Computed values

Task: estimate the r2SCAN+D3(BJ) result for RuN₃O₃Br (space group #186) (remark: doubtful).
Answer: hole mass (harmonic mean over directions) 2.252 m_e

Task: estimate the LDA result for SnFBr (space group #11).
Answer: hole mass (harmonic mean over directions) 0.484 m_e

Q: What does r2SCAN give for Cd₂Be₄Se₃Te₃ (space group #156)?
A: The hole mass (harmonic mean over directions) is 0.404 m_e.

Task: estimate the PBEsol result for GaAl₄SbAs₄ (space group #44).
Answer: hole mass (harmonic mean over directions) 0.299 m_e

Q: What does r2SCAN give for SrGeBr₆ (space group #166) (remark: doubtful)?
A: The hole mass (harmonic mean over directions) is 2.335 m_e.

Task: estimate the r2SCAN result for titanium iridium rhodium arsenide (Ti₄IrRh₃As₄) (space group #215) (lattice parameters set to Hf₄IrRh₃As₄ values).
Answer: hole mass (harmonic mean over directions) 0.475 m_e, shear modulus (Hill average) 52.86 GPa, Young's modulus (Hill average) 137.0 GPa, elastic constant C11 162.9 GPa and elastic constant C12 86.33 GPa

Q: What does EV93 give for zirconium tin sulfide (ZrSn₂S₆) (space group #162) (P3̄1m chemical order, 33% hetero-pairs)?
A: The hole mass (harmonic mean over directions) is 1.229 m_e.

Task: estimate the PBEsol result for CdSiN₂ (space group #122) (ε_biax = +1.2% in the (001) plane).
Answer: hole mass (harmonic mean over directions) 1.007 m_e, energy relative to the unstrained cell 2.102 meV/atom and mean in-plane stress, positive in tension 2.405 GPa

Q: What does r2SCAN give for Mg₂Pb₅S₅Se₂ (space group #8)?
A: The hole mass (harmonic mean over directions) is 0.280 m_e.

Q: What does TASK give for Ac₂SeTeH₂ (space group #164) (remark: doubtful)?
A: The hole mass (harmonic mean over directions) is 1.188 m_e.

Q: What does r2SCAN give for La₃Ag₃Bi₄ intermetallic (space group #220)?
A: The hole mass (harmonic mean over directions) is 0.457 m_e.

Task: estimate the r2SCAN result for Cs2Rb2AgAuP2 (space group C2) (+1.2% shear strain between [010] and [100]).
Answer: hole mass (harmonic mean over directions) 1.726 m_e, energy relative to the unstrained cell 0.052 meV/atom and shear stress 0.037 GPa

Task: estimate the mBEEF result for ordered Sr₀.₇₅Ca₀.₂₅S (space group #123).
Answer: hole mass (harmonic mean over directions) 0.628 m_e

Task: estimate the SCAN+rVV10 result for carbon tetrabromide (space group #121) (under 3 GPa pressure).
Answer: hole mass (harmonic mean over directions) 1.011 m_e

Task: estimate the r2SCAN result for PtSn₃S₆Se₂ (space group #5).
Answer: hole mass (harmonic mean over directions) 0.984 m_e

Q: What does SOGGA give for C₃Cl₆ (space group #2) (remark: doubtful)?
A: The hole mass (harmonic mean over directions) is 3.991 m_e.